r²SCAN gives an In atom (bonded to 6 O; 3.19 Å from the defect) at interstitial H (charge -1; as H on metal; nearest metals Ga at 1.6 Å, Zn at 1.8 Å, Zn at 2.5 Å, Ga at 2.6 Å and Zn at 2.7 Å) in InGaZnO₄ quenched into the amorphous state at 3 K ps⁻¹ (remark: such values missed their lab check, which had only other elements; a learned potential made the glass; usually not the lowest form at this charge) a ¹¹⁵In quadrupolar coupling constant C_Q of 299 MHz and an electric-field-gradient (EFG) asymmetry η of 0.62.